crystal	symmetry	case	method	result
Ge3 Ta5	I4/mcm	+1.2% biaxial strain in the (001) plane	PBEsol	density of states within about 0.4 eV of the Fermi level 0.383 states/eV per atom; energy relative to the unstrained cell 5.620 meV/atom; mean in-plane stress, positive in tension 4.437 GPa
Cu2FeSnSe4	I-42m	-	AM05	density of states within about 0.4 eV of the Fermi level 0.431 states/eV per atom; largest spin moment on one atom 3.127 μB